Na4YNp3Se8 (R-3m) | HSE06 | calculated E_gap 1.67 eV
Cu6SrSb2 (P4/mmm, no. 123) | r²SCAN | Re(ε) at 633 nm -3.5 | imaginary dielectric function ε_2(633 nm) 12
OsScB2 (Pnma, no. 62) | r²SCAN | elastic tensor component C44 181 GPa | elastic tensor component C55 169 GPa | elastic tensor component C66 92.9 GPa
Cu2PbF6 (C2/m, no. 12) | r2SCAN+U | V/N 14.5 Å³ per atom
Bi4In2CaSr2 (C2/m, no. 12) | r2SCAN+rVV10 | size of the Ca NMR quadrupolar coupling C_Q 1.22 MHz | highest nuclear quadrupole resonance frequency of calcium 0.241 MHz | V_zz(In) 8.40 ×10²¹ V/m² | electric field gradient asymmetry η at the indium nucleus 0.84 | size of the In NMR quadrupolar coupling C_Q 157 MHz | highest nuclear quadrupole resonance frequency of indium 24.6 MHz
ZnSr2As2 (P-6m2, no. 187) | r2SCAN+rVV10 | V_zz(Sr) 2.26 ×10²¹ V/m² | electric field gradient asymmetry η at the strontium nucleus 0.00 | size of the Sr NMR quadrupolar coupling C_Q 16.7 MHz | highest nuclear quadrupole resonance frequency of strontium 2.78 MHz | V_zz(Zn) 8.43 ×10²¹ V/m² | electric field gradient asymmetry η at the zinc nucleus 0.00
In4Ir2Sc5 (Pbam, no. 55) | r²SCAN | nearest-neighbour Sc–Ir distance 2.64 Å | nearest-neighbour Ir–In distance 2.89 Å | nearest-neighbour Sc–In distance 3.05 Å
Cs4La3PaS8 (R-3m) | r2SCAN+rVV10 | average partial charge on cesium by Bader partitioning 0.76 e | average partial charge on lanthanum by Bader partitioning 1.88 e | average partial charge on protactinium by Bader partitioning 2.17 e | average partial charge on sulfur by Bader partitioning -1.35 e
La3Mg2Pd4 (C2/m) | r²SCAN | imaginary part of the interband dielectric function at 3 eV 9.2 | imaginary part of the interband dielectric function at 5 eV 6.8
Ta3ZrMg2N6 (C2/m, no. 12) | r²SCAN | ρλ along the worst axis 28.5 ×10⁻¹⁶ Ω m²
HfAg9 (C2/m) | r²SCAN | imaginary part of the interband dielectric function at 0.5 eV 50 | imaginary part of the interband dielectric function at 0.75 eV 51 | imaginary part of the interband dielectric function at 1 eV 41 | imaginary part of the interband dielectric function at 1.25 eV 36 | imaginary part of the interband dielectric function at 1.5 eV 29 | imaginary part of the interband dielectric function at 2 eV 21
Pd6MnTa (P4/mmm, no. 123) | r²SCAN | abs(m_spin) on Mn (SOC) 4.29 Bohr magnetons | total spin magnetic moment with spin-orbit coupling 4.73 μB per formula unit
Al8NiSc2 (P4/mmm, no. 123) | r²SCAN | reflectance at a wavelength of 450 nm 59 % | reflectance at a wavelength of 550 nm 57 % | reflectance at a wavelength of 633 nm 55 % | reflectance at a wavelength of 650 nm 55 %
La2Rh4SnAs3 (P-4m2) | r²SCAN | nearest-neighbour Rh–As distance 2.42 Å | nearest-neighbour Rh–Sn distance 2.60 Å | nearest-neighbour La–As distance 3.24 Å
Mg2S2O7 (P-1, no. 2) | HSE06 | calculated direct band gap 6.74 eV | calculated SOC-corrected band gap 6.61 eV
Mg7La4Ge6 (C2/m, no. 12) | r²SCAN | ρλ along the worst axis 89.0 ×10⁻¹⁶ Ω m² | degree of spin polarization of the current -7 %